Computed values

We ran r2SCAN meta-GGA on orthorhombic Co₅MoTi₆ (space group Immm) (remark: doubtful) and found that its G_VRH is 86.49 GPa, its Hill-averaged Young's modulus is 219.8 GPa, its Voigt-Reuss-Hill Poisson ratio ν_VRH is 0.271, its longitudinal sound velocity v_l (polycrystalline) is 6.333 km s⁻¹, its transverse elastic wave velocity in the polycrystal is 3.551 km s⁻¹ and its θ_D from elastic constants is 492.0 K.